* Ta3WB3 [R3m]: MACE-MPA-0 (machine-learned potential) lowest q = 0 optical phonon frequency ν_opt (minus sign if imaginary) 65.88 1/cm
* Zr2Co2Li [Immm]: PET-OMat-S (machine-learned potential) lowest q = 0 optical phonon frequency ν_opt (minus sign if imaginary) 133.6 1/cm
* hexagonal NaInAsH [P63mc]: MACE-MPA-0 (machine-learned potential) lowest q = 0 optical phonon frequency ν_opt (minus sign if imaginary) 36.65 1/cm
* GaCu2Ag [P4/mmm]: HSE12s lowest q = 0 optical phonon frequency ν_opt (minus sign if imaginary) 70.01 1/cm
* rhombohedral SnWS4 [R3m]: rVV10 lowest q = 0 optical phonon frequency ν_opt (minus sign if imaginary) 23.32 1/cm
* tetragonal Y2CoNi4Ge3 [P-4m2]: PET-OMat-S (machine-learned potential) lowest q = 0 optical phonon frequency ν_opt (minus sign if imaginary) 79.37 1/cm
* tetragonal Hf2VPb [P4/mmm]: PBEsol lowest q = 0 optical phonon frequency ν_opt (minus sign if imaginary) 91.04 1/cm, optical reflectivity at a wavelength of 589 nm 48.76 %, n at 193 nm 1.114, extinction coefficient κ (λ = 193 nm) 2.307
* YLu2TaO7 [Cmcm]: SevenNet-0 (machine-learned potential) lowest q = 0 optical phonon frequency ν_opt (minus sign if imaginary) -44.89 1/cm